AlH(CH3)Cl on Al/Ru-terminated RuAl(110)
functional: rev-vdW-DF2
shortest Al–Ru bond length between adsorbate and surface: 2.46 Å
minimum Al-Al bond length between adsorbate and surface: 2.78 Å
shortest Cl–Ru bond length between adsorbate and surface: 2.57 Å
shortest H–Ru bond length between adsorbate and surface: 1.69 Å
adsorbate Al–C bond length: 1.96 Å
adsorbate C–H bond length: 1.10 Å